Relaxed structures from a DFT study of an O vacancy near the interface of HfO2 on In-terminated InP(001)

They can include metastable forms and reference structures, such as a clean host or a free molecule. Learned potentials proposed many of the starting structures, and made any amorphous part.

A periodic cell (H4Hf80In96O181P80, charge +1, net moment 1 μB), relaxed in HSE06:
441
Lattice="11.8136 11.8136 0 -11.8136 11.8136 0 -0.8021 0.7051 27.9106" pbc="T T T"
H 9.425 10.512 0.073
In -2.699 5.638 0.204
O 1.324 13.465 0.206
In -2.694 17.443 0.219
O 1.286 1.67 0.264
In -0.115 8.857 0.258
In -6.503 9.303 0.282
In 5.276 9.331 0.283
In -0.101 20.638 0.251
In -3.162 11.991 0.604
In 8.689 11.991 0.624
In -0.296 3.159 0.82
In -0.295 14.934 0.783
In 2.717 11.983 1.141
In -9.099 11.974 1.153
P -4.649 16.318 1.543
P 7.159 16.315 1.522
P 4.021 7.579 1.633
P 4.031 19.377 1.626
P 1.314 4.859 1.709
P -1.769 7.527 1.659
P 1.309 16.644 1.685
P -1.757 19.327 1.664
P -4.894 10.554 1.84
P 6.917 10.556 1.825
P -7.519 13.739 1.889
P 4.306 13.738 1.878
P 1.051 10.384 2
P 1.046 22.188 1.998
P -1.823 13.473 2.124
P 9.997 13.496 2.147
In 5.63 6.069 3.003
In 5.636 17.873 2.999
In -3.339 9.004 3.145
In 8.474 9.004 3.128
In -0.274 6.105 3.239
In 2.625 15.149 3.249
In -0.263 17.895 3.231
In 2.625 3.342 3.263
In 2.651 8.927 3.339
In 2.658 20.736 3.33
In -6.24 12.037 3.374
In 5.578 12.036 3.363
In -3.379 15.006 3.367
In 8.422 15.02 3.365
In -0.333 11.951 3.476
In 11.486 11.953 3.476
P -4.778 7.504 4.622
P 7.039 7.506 4.618
P 1.235 1.705 4.727
P -1.81 4.663 4.729
P 4.197 4.717 4.694
P -1.873 10.417 4.749
P 9.94 10.414 4.737
P 1.233 13.515 4.723
P -1.807 16.469 4.731
P 4.194 16.525 4.687
P 1.14 7.537 4.804
P -7.74 10.509 4.765
P 4.077 10.51 4.761
P -4.769 13.484 4.843
P 7.047 13.481 4.835
P 1.142 19.344 4.793
In -0.33 3.135 6.17
In -3.306 6.103 6.195
In 2.678 6.095 6.219
In -6.213 9.001 6.158
In -0.342 9.027 6.239
In 5.6 8.997 6.154
In -9.19 12.009 6.243
In -3.266 11.956 6.232
In 2.621 12.002 6.236
In 8.55 11.953 6.223
In -0.326 14.945 6.174
In -6.259 15.004 6.228
In 5.557 14.999 6.216
In -3.31 17.911 6.191
In 2.68 17.909 6.213
In -0.343 20.838 6.228
P 1.154 4.615 7.636
P 1.155 16.432 7.633
P -1.814 7.543 7.678
P 4.123 7.578 7.7
P -4.736 10.456 7.665
P 1.13 10.525 7.696
P 7.081 10.451 7.655
P -1.769 13.437 7.676
P 10.048 13.43 7.668
P -7.721 13.513 7.686
P 4.103 13.499 7.669
P -4.765 16.44 7.713
P 7.05 16.438 7.7
P -1.822 19.359 7.671
P 4.122 19.392 7.698
P 1.127 22.341 7.69
In 2.591 3.168 9.145
In -0.316 6.077 9.129
In -6.212 11.99 9.059
In 5.6 11.972 9.052
In -3.265 14.919 9.125
In 8.549 14.914 9.107
In 2.615 14.979 9.114
In -0.324 17.895 9.12
In 5.56 6.088 9.202
In -3.253 9.004 9.17
In 2.605 9.035 9.16
In -0.326 11.972 9.212
In 5.572 17.906 9.189
In -3.262 20.816 9.172
In 2.608 20.858 9.153
In -0.323 23.788 9.215
P 4.129 10.542 10.548
P -7.691 10.559 10.542
P 1.138 1.712 10.642
P -1.782 4.573 10.567
P -4.713 7.528 10.644
P 1.122 7.553 10.639
P -4.743 13.411 10.576
P 7.075 13.399 10.553
P 1.169 13.521 10.607
P -1.783 16.402 10.579
P 4.015 16.466 10.642
P 1.113 19.378 10.624
P 3.995 4.665 10.667
P -1.742 10.407 10.683
P -4.728 19.348 10.655
P -1.74 22.214 10.679
In -6.313 14.889 11.944
In 5.53 14.886 11.922
In -6.208 9.088 11.983
In 5.574 9.06 12.018
In -3.283 11.882 12.039
In 8.535 11.884 12.023
In -9.137 12.048 12.01
In 2.682 12.044 11.996
In -0.283 3.241 12.135
In -3.226 6 12.087
In -0.217 15.073 12.083
In -3.24 17.829 12.099
In 2.491 6.112 12.236
In 2.507 17.932 12.177
In -0.334 8.895 12.272
In -0.33 20.712 12.277
P -1.741 13.458 13.347
P 9.986 13.46 13.408
P -4.846 16.329 13.399
P 6.997 16.304 13.393
P -7.704 7.693 13.456
P 4.074 7.698 13.542
P -10.502 10.522 13.477
P 1.327 10.516 13.465
P 7.047 10.462 13.548
P -4.777 10.471 13.57
P -7.719 13.512 13.578
P 4.16 13.464 13.562
P -1.807 7.313 13.716
P -1.818 19.141 13.736
P 0.94 4.75 13.79
P 0.963 16.587 13.761
In -0.428 11.833 14.666
In -3.402 14.726 14.679
In 2.859 15.269 14.731
In 5.615 17.933 14.698
In -0.451 23.657 14.671
In 8.296 14.677 14.809
In -6.238 17.911 14.764
In -3.387 8.856 14.96
In -8.838 9.338 15.011
In -6.111 12.134 14.963
In 5.78 12.095 15.005
In -9.102 15.168 14.991
In -3.393 20.705 14.991
In 2.982 9.414 15.076
O -1.619 10.174 15.154
O -1.616 21.982 15.196
O 4.024 16.897 15.587
O 3.963 5.048 15.674
In -0.694 5.968 15.72
O -4.491 13.261 15.711
O -2.322 4.267 15.822
O -4.758 7.149 15.826
O -2.403 16.156 15.85
In -0.779 17.841 15.779
O -4.778 18.967 15.85
O 7.207 13.28 15.918
O -7.324 10.549 15.965
O 4.505 10.654 16.006
H 2.115 20.567 16.375
H 2.159 9.076 16.535
O -0.304 7.913 16.687
O -0.135 11.765 16.73
O -0.16 23.623 16.731
O 2.591 14.916 16.782
O -0.407 19.737 16.791
Hf -1.055 9.82 17.013
O 1.115 5.633 17.131
O -3.095 8.892 17.127
O 0.994 17.467 17.126
O -3.243 20.827 17.145
Hf -1.03 21.678 17.055
Hf 3.203 16.927 17.436
Hf 3.285 5.294 17.544
O -6.474 12.801 17.514
O -2.494 13.838 17.64
Hf -2.802 4.027 17.726
O -4.832 11.025 17.726
O 5.079 12.96 17.671
O 7.064 15.387 17.703
O -1.416 5.673 17.82
Hf -4.605 7.301 17.798
O 6.827 11.206 17.817
Hf -4.389 13.059 17.828
Hf -2.895 15.859 17.754
Hf -4.641 19.227 17.811
O 0.032 2.806 17.872
O 3.018 7.271 17.866
Hf -6.859 10.736 17.869
O 9.163 13.806 17.887
O -1.53 17.504 17.868
O 3.057 18.93 17.863
Hf 4.839 10.872 17.951
O 0.178 14.531 18.04
Hf 7.136 13.298 18.147
O -4.751 15.122 18.065
Hf 0.984 7.54 18.243
Hf 1.042 19.369 18.226
O -5.921 8.731 18.262
O 5.787 8.75 18.291
O -2.094 11.102 18.253
O 9.812 11.088 18.331
Hf -0.789 12.844 18.342
Hf 3.394 13.83 18.253
O -7.47 15.556 18.278
O -6.479 18.046 18.278
O 0.743 21.383 18.267
Hf -0.814 1.07 18.357
O -6.312 6.258 18.365
O 0.588 9.52 18.368
O 2.933 11.781 18.425
O 4.437 15.657 18.38
O -8.631 11.817 18.539
Hf 0.168 4.511 18.757
O -3.885 5.56 18.844
Hf 0.129 16.319 18.759
O -4.01 17.41 18.793
Hf -3.625 9.955 19
Hf 8.141 10.166 19.047
Hf -7.581 13.634 19.005
O 2.103 4.922 19.24
O 2.078 16.666 19.198
O -3.303 7.906 19.395
Hf 6.066 16.333 19.413
O -3.305 19.756 19.37
Hf -7.527 7.636 19.457
Hf 4.254 7.714 19.474
O -7.75 9.749 19.527
O -1.869 15.907 19.518
Hf -5.839 16.412 19.465
O -1.818 4.144 19.559
O 4.01 9.806 19.565
O -11.313 11.877 19.597
O 0.462 11.855 19.63
Hf 1.894 10.421 19.702
Hf -9.856 10.477 19.658
O -4.243 12.64 19.811
O 6.343 14.374 19.843
O -0.205 18.685 19.833
O -0.206 6.846 19.867
O 7.753 12.255 19.908
Hf -2.255 18.121 19.903
Hf -2.236 6.258 19.977
O 2.159 8.197 19.99
O 2.185 20.002 19.96
O 3.094 14.292 20.164
O -6.144 14.579 20.194
O -8.935 14.274 20.293
O -1.366 1.48 20.483
O 4.185 5.655 20.515
O -1.42 13.283 20.472
O 4.135 17.513 20.528
O 6.825 9.806 20.637
O -5.005 9.948 20.565
O -2.343 10.169 20.598
O -6.927 12.248 20.6
O -2.295 21.926 20.626
O 5.02 12.123 20.704
O 0.34 4.055 20.765
O 0.315 15.895 20.755
Hf 2.308 4.313 21.207
Hf 2.326 16.13 21.165
Hf -0.824 23.274 21.244
Hf -0.845 11.479 21.262
O 0.584 21.715 21.339
Hf -1.547 3.269 21.448
O 4.849 8.033 21.424
O -6.901 8.059 21.408
O 0.551 9.895 21.366
Hf -6.85 10.261 21.416
Hf 6.783 13.21 21.414
Hf -5.13 13.34 21.433
Hf -1.567 15.096 21.422
O 6.514 16.828 21.448
O -5.266 16.937 21.449
Hf 5.009 10.243 21.465
O -8.945 11.079 21.539
O 2.841 11.098 21.51
O -2.475 17.053 21.643
O -2.485 5.217 21.691
Hf 1.016 19.628 21.722
Hf 1.008 7.808 21.757
Hf 3.396 13.084 21.777
Hf -8.588 13.092 21.941
O -3.616 14.636 21.983
O 8.27 14.56 22.039
Hf 8.231 9.904 22.149
Hf -3.643 9.979 22.133
O 1.989 14.507 22.313
Hf 5.041 17.963 22.333
O 1.826 5.992 22.403
O 1.813 17.792 22.367
Hf -6.788 17.975 22.36
O -3.648 8.066 22.51
O 5.027 13.919 22.539
O -9.882 14.568 22.462
O 6.727 11.395 22.614
O -5.148 11.504 22.557
O -11.352 12.277 22.605
O 0.438 12.271 22.611
O -3.623 19.815 22.555
O -6.934 13.86 22.659
O -2.142 11.211 22.839
O 9.721 11.192 22.852
O -0.452 7.73 22.97
O 2.301 8.771 23.01
O -0.425 19.567 22.961
O 2.327 20.576 22.988
O 3.946 16.349 23.051
O -7.868 16.367 23.099
Hf -3.914 16.502 23.127
O -0.642 3.355 23.226
Hf -3.924 4.618 23.156
O -0.612 15.141 23.166
Hf -10.212 10.662 23.309
Hf 1.628 10.7 23.28
O -7.139 10.196 23.418
O 4.636 10.203 23.448
O -5.274 6.05 23.846
O 2.728 12.576 23.76
O -9.188 12.54 23.857
Hf 0.759 13.896 23.896
O -5.286 17.893 23.871
Hf 0.705 2.085 23.985
O 4.031 18.595 24.129
O 4.03 6.817 24.16
O -2.718 5.979 24.301
O -3.836 9.91 24.278
O 8.043 9.874 24.299
O -0.063 10.046 24.328
O -5.241 15.113 24.312
O 6.58 15.094 24.32
O -2.704 17.802 24.304
Hf 4.629 14.834 24.409
Hf 2.214 17.496 24.401
O -0.047 21.844 24.355
Hf 2.208 5.694 24.453
Hf -3.791 7.784 24.479
Hf -7.195 14.866 24.48
O -2.826 15.317 24.537
Hf -3.765 19.593 24.527
O -2.844 3.485 24.611
Hf 6.247 10.912 24.638
Hf -5.598 10.999 24.622
O -0.973 12.721 24.747
O 2.197 15.42 24.674
O -0.952 0.902 24.791
O 2.191 3.619 24.755
O -5.839 8.411 24.772
O 6 8.485 24.812
Hf -8.044 8.795 24.776
Hf 3.737 8.823 24.813
Hf -1.947 10.826 24.822
O 0.163 17.72 24.835
Hf -1.931 22.631 24.842
O 0.167 5.917 24.855
Hf -0.126 8.07 24.932
O 5.216 12.738 24.946
Hf -0.112 19.852 24.935
O -6.651 12.758 24.994
O -9.316 10.353 25.146
O 2.461 10.388 25.135
O -3.87 12.144 25.185
O 7.963 12.079 25.241
Hf -1.416 4.719 25.257
O 1.952 7.627 25.303
Hf -1.412 16.528 25.258
O 1.965 19.42 25.268
O -2.041 8.626 25.368
O -2.01 20.411 25.416
Hf -3.953 14.044 25.611
Hf 7.826 13.992 25.623
Hf -6.309 6.538 25.716
Hf -6.316 18.385 25.735
Hf -8.447 12.095 25.845
Hf 3.394 12.11 25.788
O -0.069 15.059 25.808
O -0.084 3.236 25.852
O 1.426 13.053 25.917
O -10.389 13.051 26.032
O 4.991 16.411 25.966
O -6.821 16.451 26.01
O -6.939 10.449 26.126
O 4.838 10.46 26.13
O -4.459 6.878 26.395
O 3.706 14.213 26.405
O -4.46 18.694 26.415
O -8.111 14.233 26.464
O -7.64 7.753 26.639
Hf -0.621 13.044 26.632
Hf -0.639 1.225 26.699
Hf 1.836 3.302 26.724
O 2.218 5.266 26.729
O 4.172 7.785 26.659
Hf 1.844 15.103 26.655
O 2.23 17.059 26.683
O -1.19 11.108 26.787
O -1.17 22.905 26.803
O -2.372 13.939 26.935
O 9.399 13.879 26.965
O 0.193 8.225 27.089
O 0.234 20.024 27.088
O -2.022 5.085 27.192
O -2.029 16.896 27.181
O -5.076 14.112 27.297
O 6.722 14.076 27.311
In 2.002 7.205 27.523
In 2.047 19.003 27.488
H -3.287 11.255 27.827
O -8.672 11.586 27.802
O 3.121 11.616 27.76
In 5.117 15.291 27.827
In -6.687 15.307 27.858

A periodic cell (H4Hf80In96O181P80), relaxed in HSE06:
441
Lattice="11.8136 11.8136 0 -11.8136 11.8136 0 -0.8021 0.7051 27.9106" pbc="T T T"
H -2.319 10.503 0.147
H 9.441 10.524 0.056
O 1.335 1.643 0.206
In -2.693 5.623 0.199
O 1.336 13.447 0.223
In -2.686 17.426 0.194
In -0.095 20.647 0.247
In -0.101 8.836 0.252
In -6.524 9.337 0.277
In 5.279 9.326 0.273
In -3.086 11.997 0.621
In 8.691 11.987 0.622
In -0.289 3.118 0.77
In -0.274 14.948 0.771
In -9.088 11.976 1.14
In 2.726 11.971 1.15
P -4.646 16.309 1.526
P 7.169 16.307 1.529
P 4.028 7.569 1.625
P -1.754 19.32 1.649
P 4.038 19.386 1.619
P 1.314 4.826 1.681
P -1.756 7.507 1.654
P 1.33 16.647 1.689
P 6.923 10.549 1.82
P -4.879 10.565 1.81
P -7.5 13.734 1.875
P 4.318 13.728 1.881
P 1.057 10.372 2.003
P 1.059 22.189 1.996
P -1.792 13.505 2.148
P 10.006 13.487 2.141
In 5.638 6.06 2.997
In 5.643 17.877 2.998
In -3.334 9.002 3.121
In 8.479 8.992 3.125
In 2.631 3.33 3.248
In -0.262 6.078 3.225
In -0.26 17.895 3.225
In 2.658 8.915 3.34
In 2.638 15.14 3.254
In 2.664 20.734 3.332
In -6.224 12.033 3.36
In 5.588 12.027 3.369
In -3.381 15.016 3.368
In 8.435 15.011 3.369
In -0.319 11.948 3.478
In 11.492 11.945 3.476
P -4.767 7.506 4.619
P 7.04 7.501 4.62
P 1.239 1.699 4.728
P -1.802 4.657 4.736
P 4.195 4.709 4.688
P -1.872 10.412 4.739
P 9.941 10.408 4.738
P 1.243 13.511 4.734
P -1.804 16.475 4.735
P 4.203 16.524 4.689
P 1.14 7.521 4.798
P -7.729 10.509 4.76
P 4.081 10.504 4.766
P -4.765 13.482 4.84
P 7.052 13.477 4.842
P 1.145 19.341 4.794
In -0.323 3.129 6.18
In -3.299 6.101 6.199
In 2.675 6.084 6.222
In -6.209 8.998 6.159
In -0.345 9.017 6.235
In 5.599 8.99 6.163
In -3.264 11.949 6.229
In 8.553 11.946 6.231
In -9.185 12.003 6.244
In -0.327 14.942 6.176
In -6.263 14.996 6.227
In 5.56 14.997 6.227
In -3.309 17.91 6.2
In 2.682 17.903 6.216
In -0.343 20.832 6.233
In 2.625 11.994 6.251
P 1.151 4.613 7.65
P 1.155 16.429 7.639
P -1.813 7.541 7.692
P 4.116 7.572 7.705
P 7.078 10.448 7.665
P -4.737 10.455 7.668
P 1.129 10.51 7.703
P -1.772 13.434 7.676
P 10.049 13.426 7.676
P -7.724 13.508 7.692
P 4.093 13.506 7.685
P -4.774 16.438 7.712
P 7.058 16.435 7.71
P -1.82 19.355 7.682
P 4.123 19.388 7.699
P 1.127 22.335 7.693
In -6.217 11.982 9.07
In 5.596 11.977 9.059
In -3.282 14.909 9.125
In 8.561 14.916 9.127
In 2.598 14.98 9.144
In -0.324 17.886 9.133
In 2.59 3.162 9.161
In -0.315 6.078 9.155
In 5.547 6.079 9.211
In -3.26 9.004 9.183
In 2.591 9.012 9.182
In -0.328 11.969 9.213
In 5.571 17.902 9.197
In -3.267 20.806 9.183
In 2.604 20.85 9.16
In -0.32 23.785 9.225
P -7.702 10.549 10.55
P 4.114 10.547 10.544
P -1.772 4.569 10.599
P -4.765 13.419 10.584
P 7.071 13.404 10.564
P 1.135 13.527 10.634
P -1.795 16.391 10.576
P 1.116 19.367 10.639
P 3.983 4.666 10.681
P -4.723 7.525 10.658
P 1.129 7.528 10.687
P -1.748 10.415 10.688
P -10.679 13.519 10.654
P 4.012 16.471 10.662
P -4.738 19.34 10.661
P -1.742 22.206 10.684
In 5.532 14.896 11.943
In -6.233 9.074 12.001
In 5.557 9.062 12.012
In -3.29 11.9 12.038
In 8.53 11.877 12.025
In 2.666 12.043 11.999
In -9.127 12.057 12.03
In -6.351 14.881 11.976
In -3.23 6.002 12.106
In -0.285 15.052 12.13
In -3.258 17.801 12.101
In -0.247 3.255 12.176
In 2.503 17.93 12.216
In 2.48 6.059 12.313
In -0.341 8.905 12.283
In -0.337 20.7 12.287
P -1.846 13.485 13.428
P 9.989 13.455 13.392
P -4.852 16.312 13.414
P 6.988 16.317 13.426
P -7.716 7.699 13.52
P 4.075 7.707 13.543
P -10.509 10.513 13.481
P 1.299 10.546 13.48
P 7.037 10.458 13.547
P -4.778 10.468 13.552
P -7.754 13.524 13.601
P 4.162 13.452 13.565
P -1.823 7.335 13.728
P -1.837 19.124 13.726
P 0.944 16.569 13.772
P 1.01 4.648 13.893
In -0.468 11.858 14.681
In 2.831 15.228 14.731
In -0.467 23.644 14.662
In -3.557 14.685 14.832
In 8.321 14.677 14.801
In -6.224 17.917 14.761
In 5.61 17.934 14.768
In -6.11 12.12 14.931
In -3.409 8.879 14.979
In 5.792 12.098 15.015
In -3.418 20.68 14.983
In -8.846 9.387 15.055
In 2.973 9.422 15.063
O -1.633 10.179 15.163
O -1.647 21.981 15.168
In -9.114 15.013 15.302
O 3.97 5.114 15.648
O 3.976 16.878 15.584
In -0.673 5.984 15.692
O -2.294 4.26 15.818
In -0.838 17.811 15.774
O -4.752 7.159 15.88
O -4.709 13.314 15.907
O 7.229 13.287 15.917
O -2.383 16.11 15.866
O -4.765 18.981 15.864
O -7.367 10.664 15.989
O 4.496 10.66 16.008
H 2.105 9.076 16.494
H 2.174 20.7 16.497
O -0.375 7.941 16.715
O -0.228 11.832 16.744
O -0.415 19.737 16.731
O -0.199 23.627 16.726
O 2.524 14.864 16.794
Hf -1.109 9.864 17.041
Hf -1.1 21.663 17.039
O 1.104 5.67 17.125
O -3.214 9.06 17.134
O 0.92 17.458 17.122
O -3.226 20.839 17.144
Hf 3.08 16.901 17.401
Hf 3.293 5.357 17.483
O 5.102 12.98 17.649
Hf -2.845 4.101 17.711
O -6.847 12.985 17.718
O -4.87 15.44 17.693
O 7.036 15.415 17.696
O -1.405 5.681 17.804
O 3.002 7.323 17.846
O 6.829 11.227 17.802
O -5.041 11.262 17.783
Hf -2.932 15.889 17.764
Hf -4.659 19.213 17.837
Hf -4.609 7.441 17.854
Hf -7.013 10.871 17.926
Hf 4.843 10.887 17.945
O -2.766 13.852 17.889
O 9.205 13.878 17.863
O -0.131 14.652 17.919
O -1.609 17.56 17.887
O 2.999 18.89 17.863
O 0.399 2.66 18.059
Hf -4.784 13.345 18.131
Hf 7.153 13.325 18.134
Hf 0.961 7.577 18.227
Hf -8.554 13.813 18.239
Hf 0.971 19.356 18.215
O -5.995 8.835 18.252
O 5.797 8.78 18.289
O 0.585 9.565 18.344
O -2.085 11.131 18.301
O 9.778 11.113 18.324
Hf 3.431 13.848 18.257
O -7.509 15.611 18.279
O 4.41 15.714 18.331
O -6.487 18.082 18.27
O 0.605 21.348 18.311
Hf -0.825 1.066 18.364
O -6.28 6.353 18.449
O -8.941 11.776 18.412
O 2.943 11.815 18.418
Hf -0.935 12.897 18.366
Hf 0.191 4.493 18.737
O -3.888 5.609 18.839
Hf 0.031 16.364 18.783
O -4.047 17.433 18.908
Hf -3.739 10.219 19.029
Hf 8.121 10.17 19.037
O 2.107 4.927 19.21
O 2.015 16.609 19.174
Hf -7.564 7.665 19.426
O -3.266 7.978 19.378
Hf -5.886 16.36 19.424
Hf 6.034 16.372 19.401
O -3.34 19.788 19.378
O -1.788 4.12 19.503
Hf 4.242 7.74 19.453
O -7.842 9.781 19.527
O 3.998 9.828 19.551
O -11.382 11.846 19.619
O 0.427 11.911 19.601
O -1.936 15.979 19.588
Hf -9.954 10.408 19.687
Hf 1.863 10.474 19.677
O 6.317 14.397 19.826
O -0.24 18.645 19.836
Hf -2.238 6.318 19.936
O -0.202 6.887 19.858
O -4.132 12.289 19.878
O 7.747 12.288 19.89
O -5.546 14.42 19.853
O 2.122 19.991 19.945
O 2.15 8.231 19.972
Hf -2.328 18.132 19.974
O -8.746 14.269 20.142
O 3.107 14.305 20.166
O -1.39 1.49 20.486
O 4.178 5.628 20.498
O -1.438 13.315 20.502
O 4.096 17.441 20.528
O -5.02 9.823 20.639
O 6.801 9.835 20.633
O -2.345 10.181 20.606
O -2.325 21.937 20.624
O 0.355 4.09 20.743
O -6.818 12.112 20.718
O 5.015 12.142 20.701
O 0.285 15.87 20.762
Hf 2.298 16.119 21.14
Hf 2.34 4.325 21.172
O 0.547 9.922 21.349
Hf -0.865 11.491 21.255
Hf -0.866 23.283 21.254
Hf -1.547 3.297 21.416
O -6.967 8.002 21.374
O 4.851 8.024 21.398
Hf -6.85 10.213 21.434
Hf 4.985 10.258 21.45
Hf -5.066 13.227 21.409
Hf 6.776 13.236 21.398
O 6.503 16.832 21.439
O 0.537 21.698 21.353
O -8.987 11.083 21.497
O 2.834 11.124 21.498
Hf -1.589 15.114 21.461
O -5.322 16.822 21.468
O -2.49 5.228 21.642
Hf 1.006 7.823 21.727
O -2.519 17.052 21.714
Hf 0.997 19.605 21.732
Hf -8.433 13.069 21.774
Hf 3.398 13.102 21.788
O -3.584 14.57 22.048
O 8.265 14.584 22.016
Hf -3.607 9.918 22.138
Hf 8.202 9.909 22.145
O -9.819 14.508 22.311
O 1.976 14.511 22.314
Hf 5.013 17.937 22.317
Hf -6.785 17.958 22.335
O 1.835 5.997 22.355
O 1.813 17.78 22.365
O -3.613 8.006 22.528
O -6.816 13.933 22.538
O 5.031 13.938 22.545
O -3.63 19.811 22.536
O -5.077 11.43 22.622
O 6.725 11.424 22.613
O -11.378 12.261 22.606
O 0.427 12.284 22.616
O -2.124 11.199 22.854
O 9.679 11.199 22.851
O -0.442 7.743 22.955
O 2.311 8.784 22.98
O -0.45 19.536 22.959
O 2.304 20.57 22.974
Hf -3.92 4.632 23.129
O 3.944 16.348 23.11
O -7.886 16.362 23.066
O -0.593 3.349 23.168
O -0.622 15.193 23.225
Hf -3.95 16.441 23.154
Hf -10.194 10.682 23.265
Hf 1.625 10.709 23.266
O -7.165 10.178 23.423
O 4.645 10.205 23.435
O -9.095 12.559 23.749
O -5.282 6.055 23.837
O 2.723 12.579 23.758
Hf 0.758 2.073 23.889
Hf 0.749 13.898 23.906
O -5.297 17.875 23.858
O 4.028 6.804 24.132
O 4.034 18.617 24.119
O -2.712 5.962 24.284
O -3.779 9.865 24.29
O 8.027 9.867 24.297
O -0.048 10.04 24.326
O -5.248 15.094 24.348
O 6.605 15.098 24.335
O -2.731 17.777 24.322
O -0.054 21.839 24.323
Hf 2.215 5.687 24.405
Hf -7.194 14.831 24.415
Hf 4.657 14.839 24.429
Hf 2.219 17.49 24.404
Hf -3.763 7.763 24.495
Hf -3.773 19.576 24.511
O -2.807 3.475 24.561
Hf -5.564 10.915 24.623
Hf 6.248 10.932 24.63
O -2.844 15.282 24.584
O -0.971 0.907 24.749
O 2.195 3.604 24.673
O 2.165 15.417 24.684
O 0.173 5.912 24.82
O -5.813 8.456 24.79
O 5.985 8.458 24.79
Hf -8.065 8.802 24.787
Hf 3.745 8.815 24.784
Hf -1.929 10.812 24.828
O -0.977 12.729 24.76
O 0.173 17.72 24.832
Hf -1.929 22.622 24.826
Hf -0.105 8.063 24.919
O -6.614 12.729 24.932
O 5.205 12.739 24.94
Hf -0.111 19.858 24.926
O -9.342 10.37 25.113
O 2.473 10.384 25.118
Hf -1.401 4.714 25.24
O 7.963 12.085 25.245
Hf -1.403 16.51 25.219
O 1.962 7.617 25.267
O -3.862 12.065 25.267
O 1.964 19.423 25.268
O -2.011 8.587 25.395
O -2.015 20.402 25.4
Hf -3.972 13.987 25.621
Hf 7.878 14.003 25.618
Hf -6.308 6.543 25.697
Hf -6.325 18.366 25.717
O -0.069 3.241 25.817
Hf -8.424 12.095 25.775
Hf 3.39 12.107 25.781
O -10.381 13.049 25.909
O 1.428 13.053 25.914
O -0.085 15.054 25.86
O -6.839 16.432 25.981
O 5.005 16.421 25.981
O -6.973 10.443 26.117
O 4.846 10.455 26.122
O -4.458 6.858 26.391
O -8.102 14.209 26.399
O 3.713 14.218 26.407
O -4.475 18.69 26.408
Hf -0.607 1.218 26.633
O -7.641 7.747 26.63
O 4.159 7.768 26.641
Hf -0.617 13.032 26.647
Hf 1.848 3.288 26.652
O 2.221 5.25 26.676
Hf 1.845 15.101 26.664
O 2.239 17.058 26.683
O -1.148 11.088 26.781
O -1.153 22.906 26.782
O -2.399 13.867 26.968
O 9.447 13.906 26.96
O 0.229 8.218 27.082
O 0.234 20.027 27.083
O -2.02 5.077 27.171
O -2.02 16.879 27.169
O -5.074 14.078 27.31
O 6.751 14.084 27.298
In 2.032 7.19 27.492
In 2.044 19 27.488
O -8.69 11.61 27.751
O 3.124 11.612 27.754
In -6.685 15.289 27.824
In 5.135 15.286 27.829
